When tetragonal TiVGe (space group P4/nmm, no. 129) is calculated with r2SCAN+D3(BJ), the cell volume per atom is 14.7 Å^3/atom.
When orthorhombic Pt7Cu5 (space group Pmm2, no. 25) is calculated with GGA-PBEsol, the ΔE_f is -0.11 eV atom⁻¹.
When tetragonal Cu8Al(110) (space group I4/mmm, no. 139) (film thickness 10.8 Å) is calculated with WC (remark: doubtful), the DOS within ~0.2 eV of E_F is 0.389 states/eV per atom.
When Lu incorporated on the Gd sublattice in hexagonal GdCd2 (space group P6/mmm, no. 191) (25% Lu doping) is calculated with PBEsol+U, the DOS within ~0.4 eV of E_F is 0.627 states/eV per atom, the degree of spin polarisation around E_F is 13.64 %, the cell spin magnetic moment is 23.05 μB and the maximum spin magnetic moment on a single atom is 7.069 μB.